First-principles data

We ran DFT (LDA) on the (110) face of monoclinic AlGaO3 in C2/m (thickness t = 11.6 Å) and found that its ionization potential is 6.24 eV.
When the (100) surface of theta-Al2O3 in C2/m (11.6 Å film) is calculated with HSE06+D3(BJ), the ionization potential is 8.22 eV.
We ran WC on the (110) surface of rock-salt PbTe in Fm-3m (4.6 Å film) and found that its ionization potential is 4.83 eV. When PbTe (Fm-3m) is measured, the ionisation energy is 5 eV (sum of gap and electron affinity).
We ran PBE+D3(BJ) on a sheet of Pd3P2S8 in P-3m1 (1 layer) and found that its ionization potential is 6.36 eV.
We ran AM05 on the (110) surface of PtF4 in Fdd2 (13.5 Å film) and found that its ionization potential is 8.09 eV.
When an isolated sheet of Sb3InGa2Se6Te3 is calculated with DFT (LDA) (remark: doubtful), the ionization potential is 4.71 eV.
We ran PBE+D3(BJ) on an isolated sheet of BiSbSe2Te in R3m (1L) and found that its ionization potential is 5.56 eV.
When the (11-20) face of NaBiS2 (sodium bismuth sulfide) in R-3m (thickness t = 6.1 Å) is calculated with hybrid DFT (HSE06), the ionization potential is 4.91 eV.